| Crystal | Space group | System | Functional | Result |
|---|---|---|---|---|
| hcp scandium | P6$_3$/mmc | - | r2SCAN | DOS near E$_F$ (about ±0.4 eV) 1.687 states/eV per atom; ħω_p (directional average) 3.781 eV; in-plane Drude plasma frequency 3.073 eV; Drude ħω_p (c-axis component) 4.899 eV; direction-averaged ρλ 9.112 10⁻¹⁶ Ω m²; product of resistivity and electron mean free path in the ab plane 15.03 10⁻¹⁶ Ω m² |
| InGeGaSe3 | Fmm2, #42 | - | BEEF-vdW | DOS near E$_F$ (about ±0.4 eV) 0.337 states/eV per atom |
| Ge$_{13}$C | I$\bar{4}$m2 | +2% equibiaxial strain in (001), other strain components zero | r2SCAN | DOS near E$_F$ (about ±0.4 eV) 0.084 states/eV per atom; strain energy 9.227 meV atom⁻¹; average in-plane stress (σ$_{xx}$ + σ$_{yy}$)/2 (tensile > 0) 3.334 GPa |
| Zr6NiInGa | P-6 | - | LDA | DOS near E$_F$ (about ±0.4 eV) 1.166 states/eV per atom |
| Hf$_4$AlPb | I422 | - | WC | DOS near E$_F$ (about ±0.4 eV) 0.724 states/eV per atom |
| TaWMo$_2$S$_8$ | P3m1 | (0001) biaxial strain, ε = +0.5% | MVS | DOS near E$_F$ (about ±0.4 eV) 0.172 states/eV per atom |
| HfW$_4$Se$_{10}$ | P$\bar{3}$m1 | - | GFN1-xTB (tight binding) | DOS near E$_F$ (about ±0.4 eV) 0.523 states/eV per atom; VRH shear modulus G 28.96 GPa; E$_{VRH}$ 72.29 GPa; C11 112.0 GPa; C12 11.79 GPa; C13 28.74 GPa |
| Cr4Ga | I4/m | - | SCAN | DOS near E$_F$ (about ±0.4 eV) 0.631 states/eV per atom |